First-principles data

Compound  Symmetry  Method  Lowest q = 0 optical phonon frequency ν_opt (minus sign if imaginary) [1/cm]
Ta3Nb2C5  R-3m  PET-OMat-S (machine-learned potential)  77.81